First-principles data

We ran transition-state theory on rev-vdW-DF2//r2SCAN+rVV10 on tetrakis(dimethylamido)molybdenum adsorbed on a full inhibitor layer of acetic acid (bound by AcOH → C2H3O2* + ½ H2; 7.4 per nm²) on bare W(110) (1.48 nm² cell, gas at 10 Pa) (remark: not checked against measurements; with estimated vibrations) and found that its log10 of the equilibrium fractional coverage by the intact molecule at 250 °C, ignoring reactions is -11.0. When AlHI2 adsorbate on the aluminum-terminated (001) face of θ-CuAl2 is calculated with detailed balance with unit sticking on optB88-vdW//rev-vdW-DF2 (remark: the same calculation in rev-vdW-DF2 missed its lab check on binding energies), the desorption rate constant at 200 °C, log10(k/s⁻¹) is -3.8, the desorption rate constant at 300 °C, log10(k/s⁻¹) is -0.1 and the desorption rate constant at 400 °C, log10(k/s⁻¹) is 2.4. We ran r2SCAN+rVV10 on P21/c HfO2 (coherent with the (111) plane of the polar phase at +2% biaxial strain, in its own most stable orientation) (remark: not checked against measurements) and found that its relative energy with respect to the ferroelectric Pca2_1 film is -14.7 meV per formula unit. We ran r2SCAN with HSE06 band edges on Ga_Al in Al3N4Y [Cm, No. 8] (alloy with ordered site occupancy, 2a crystallographic site with 4 adjacent nitrogen atoms, 1.96 Å away on average, μ_i set to the energy per atom of each pure element) (remark: a lower state may be missing; not checked against measurements) and found that its defect formation energy at mid-gap is 1.75 eV and its most stable charge state with the Fermi level at midgap is 0.00 e. We ran r2SCAN+rVV10 on SiMe3(NHSiMe3) adsorbed on amorphous SiO2 with 4.1 Si-CH3 per nm² (molecularly adsorbed at 0.69 per nm²) (remark: one small patch, and a learned potential made the glass) and found that its E_def,surf is 0.05 eV, its distortion energy of the adsorbate, E_dist,ads is 0.02 eV, its adsorbate-slab interaction energy, excluding deformation energies is -0.68 eV and its nonlocal vdW term of the adsorption energy is -0.46 eV. When a Zn atom (bonded to 5 O; to 4 O without the defect; 3.93 Å from the defect) at interstitial H (charge +1; as a hydroxyl; nearest metals Zn at 2.5 Å, In at 2.6 Å, In at 2.6 Å, In at 2.7 Å and Ga at 2.9 Å) in low-density amorphous InGaZnO4 (5.53 g/cm³) is calculated with HSE06 on r2SCAN geometries (remark: such values missed their lab check; a learned potential made the glass), the electric quadrupole interaction constant C_Q(⁶⁷Zn) is -23.6 MHz. When the aqueous reaction Si(OH)3(NHCH3) + H3PO4 → CH3(NH2) + Si(OH)3(OP(O)(OH)2) (undissociated molecules at 1 mol/L in pure water, no explicit solvent) is calculated with r2SCAN-D4/SMD//B3LYP-D4 (remark: checked against only a few measurements), the reaction Gibbs energy Δ_rG at 25 °C is -46.0 kJ mol⁻¹. When AlH2Br* on Al-terminated Al3Ti(110) is calculated with r2SCAN+rVV10//rev-vdW-DF2 (remark: the same calculation in rev-vdW-DF2 missed its lab check on binding energies), the ΔG of adsorption at 200 °C and a pressure of 10 Pa, harmonic adsorbate model is -0.88 eV, the ΔG of adsorption at 300 °C and a pressure of 10 Pa, harmonic adsorbate model is -0.61 eV and the ΔG of adsorption at 400 °C and a pressure of 10 Pa, harmonic adsorbate model is -0.35 eV. When a two-atom system of uncharged Br and La in free space (spin-polarized (unrestricted), lowest state found) is calculated with scalar-relativistic MP2 (remark: unlike r2SCAN's), the 2M_S at R = 2.2 Å is 0.00 and the 2M_S at R = 2.4 Å is 0.00. We ran scalar-relativistic r2SCAN on a two-atom system of uncharged Be and Rh in free space (lowest-lying state found, taken as positive with the positive pole at Rh) and found that its dipole moment function μ(R) at R = 0.125 Å is -0.67 D, its dipole moment function μ(R) at R = 0.15 Å is -0.71 D, its dipole moment function μ(R) at R = 0.2 Å is -0.68 D, its dipole moment function μ(R) at R = 0.25 Å is -0.47 D, its dipole moment function μ(R) at R = 0.3 Å is -0.32 D and its dipole moment function μ(R) at R = 0.35 Å is -0.38 D. When C_i in β-gallia (lowest-energy configuration for each charge state) is calculated with HSE06 (remark: not checked against measurements), the (+2/0) charge transition level above the VBM at -1.5% hydrostatic volume change is 3.425 eV, the (+2/0) charge transition level above the VBM at +1.5% hydrostatic volume change is 3.401 eV, the CTL (+2/0) referenced to the valence band edge, -2% in-plane biaxial strain on (001) is 3.608 eV, the CTL (+2/0) referenced to the valence band edge, +2% in-plane biaxial strain on (001) is 3.122 eV, the CTL (+2/0) referenced to the valence band edge at -1% strain, uniaxial loading along [100] is 3.461 eV and the CTL (+2/0) referenced to the valence band edge at +1% strain, uniaxial loading along [100] is 3.361 eV. We ran r2SCAN+rVV10 on EtOH adsorbed on bare anatase TiO2(101) (coverage 0.86 per nm², intact) and found that its shortest adsorbate–surface O–Ti distance is 2.21 Å, its largest-magnitude change in C-O bond length on adsorption (signed) is 0.028 Å and its largest-magnitude change in O-H bond length on adsorption (signed) is 0.011 Å. When a periodically ordered alloy containing 1 Sn_Ge per 2 Ge lattice sites in germanium (Ge) [Fd-3m, No. 227] (F-43m GeSn cell, zero net charge, [111] tensile loading, transverse and shear stresses relaxed) is calculated with PBEsol (remark: not checked against measurements; earlier instabilities weren't tested), the ideal strength in tension (first peak of the true stress vs. strain curve) is 10.2 GPa, the ε_eng at peak tensile stress is 20 % and the change in ideal tensile strength relative to the pure host is -25.1 %. We ran RPBE//r2SCAN+rVV10 on the reaction Y(hfac)2* + Hhfac(g) → Y(hfac)3* + H* (on O) at a top Y atom (originally bonded to 5 O) on clean bixbyite Y2O3(111) (simulation cell with a 1.94 nm² cross-section parallel to the surface) (remark: not checked against measurements; a state may be metastable) and found that its ΔE of ligand uptake is -0.49 eV. We ran PBEsol on HfO2 (polar orthorhombic Pca2₁) doped with Gd on 6.25% of the cation sublattice and charge-balanced by vacancies on 1.56% of O sites (single-domain (001) epitaxial film at +2% in-plane biaxial strain, single Hf30Gd2O63 SQS, 1 ∥ long axis, 3 ∥ polarization defined relative to the fluorite phase) (remark: not checked against measurements) and found that its elastic stiffness coefficient c44 (Voigt notation) is 80 GPa, its elastic stiffness coefficient c55 (Voigt notation) is 60 GPa and its elastic stiffness coefficient c66 (Voigt notation) is 96 GPa. We ran CCSD(T)//PBE0-D3(BJ) on the gas-phase reaction Si(CH3)3(OC(CH3)(CHC(CH3)(O))) → Si(CH3)3(OC(CH2)(CHC(CH3)(O))) + H (remark: not checked against measurements) and found that its ΔH_298K of reaction is 370.5 kJ mol⁻¹.